r2SCAN meta-GGA run on a-In-Zn-O (cation ratio In:Zn = 1:5), H atom (neighbours Zn at 1.57 Å (which has 3 O), Zn at 1.74 Å (3 O); nearest O at 2.41 and 2.48 Å) at an O vacancy with one H 2.0 Å away (charge 0; as H on metal; the missing O was bonded to 4 Zn; the metals nearest to the vacant site are Zn at 1.9 Å, Zn at 1.9 Å, Zn at 2.3 Å, Zn at 2.4 Å and Zn at 3.4 Å) (remark: not checked against measurements; a learned potential made the glass; it may ionize in a larger cell; this form is never the stable one in HSE06) finished: one-third of the trace of the ¹H hyperfine tensor = 51 MHz, weakest principal hyperfine coupling to the hydrogen-1 nucleus = 48.9 MHz, ¹H hyperfine coupling tensor principal component (intermediate in magnitude) = 49.3 MHz, A_max(¹H) (hyperfine principal value of largest magnitude) = 54.7 MHz
r2SCAN meta-GGA run on amorphous In-Ga-Zn oxide (In:Ga:Zn = 1:3:6), H atom (neighbours Zn at 1.62 Å (which has 3 O), Zn at 1.92 Å (4 O); nearest O at 2.50 and 2.64 Å) at an O vacancy with one H 2.4 Å away (charge 0; as H on metal; the missing O was bonded to 1 Ga and 2 Zn; the metals nearest to the vacant site are Zn at 1.6 Å, Ga at 1.8 Å, Ga at 2.7 Å, Zn at 2.9 Å and Zn at 3.4 Å) (remark: not checked against measurements; a learned potential made the glass; this form is never the stable one in HSE06) finished: one-third of the trace of the ¹H hyperfine tensor = 40.1 MHz, weakest principal hyperfine coupling to the hydrogen-1 nucleus = 37.5 MHz, ¹H hyperfine coupling tensor principal component (intermediate in magnitude) = 38.2 MHz, A_max(¹H) (hyperfine principal value of largest magnitude) = 44.5 MHz
HSE06 on r²SCAN geometries run on amorphous Ga-Zn oxide (Ga:Zn = 5:1), H atom (neighbours Zn at 1.73 Å (which has 3 O), Ga at 1.81 Å (3 O); nearest O at 2.55 and 2.77 Å) at an O vacancy holding one H (charge 0; as H on metal; the missing O was bonded to 2 Ga and 1 Zn; nearest metals Ga at 1.6 Å, Ga at 1.9 Å, Zn at 2.3 Å, Ga at 3.0 Å and Ga at 3.3 Å) (remark: not checked against measurements; a learned potential made the glass; this form is never the stable one in HSE06) finished: one-third of the trace of the ¹H hyperfine tensor = 262 MHz, weakest principal hyperfine coupling to the hydrogen-1 nucleus = 256 MHz, ¹H hyperfine coupling tensor principal component (intermediate in magnitude) = 257 MHz, A_max(¹H) (hyperfine principal value of largest magnitude) = 273 MHz
HSE06 on r²SCAN geometries run on amorphous In-Ga oxide (In:Ga = 1:1), H atom (neighbours Ga at 1.57 Å (which has 3 O); nearest O at 2.61 and 2.74 Å) at an O vacancy holding one H (charge 0; as H on metal; the missing O was bonded to 3 In and 1 Ga; nearest metals Ga at 2.1 Å, In at 2.5 Å, In at 2.7 Å, In at 3.2 Å and In at 3.2 Å) (remark: not checked against measurements; a learned potential made the glass; this form is never the stable one in HSE06) finished: one-third of the trace of the ¹H hyperfine tensor = 20.5 MHz, weakest principal hyperfine coupling to the hydrogen-1 nucleus = 16.9 MHz, ¹H hyperfine coupling tensor principal component (intermediate in magnitude) = 17.0 MHz, A_max(¹H) (hyperfine principal value of largest magnitude) = 27.6 MHz